Calculated properties

formula, space group, method, remark, formation energy [eV per atom]
tetragonal Ir2Co, No. 139, DFT-HSE06, doubtful: it includes the strain energy of another functional's geometry, -0.02
Au4Ag, C2/m, DFT-HSE06, doubtful: it includes the strain energy of another functional's geometry, -0.03
orthorhombic La2P2SeS, No. 62, DFT-HSE06, -, -1.78
tetragonal FePdAl2, No. 123, AM05, doubtful: it includes the strain energy of another functional's geometry, -0.65